{"formula": "OH-terminated amorphous SiO2 (4.1 OH nm⁻²)", "case": "O atom (in Cl2HOSi; bonded to H and Si; donating an H bond to O) of the adsorbed product of the step O-SiCl3* + H2O → O-SiCl2(OH)* + HCl (earlier: SiCl4 binds at O-H and loses Cl as HCl), coverage 0.69 per nm²", "xc": "r²SCAN on r²SCAN+rVV10 geometries", "remark": "one small patch, and a learned potential made the glass; the surface is metastable, as it has a lower form; the product may have lower forms", "O Bader charge (ground state) [e]": -1.50, "Bader charge on core-ionised O, counting the hole's positive charge [e]": -0.88, "adsorbate Bader electron gain in the core-hole state (overstates charge transfer)": 0.13}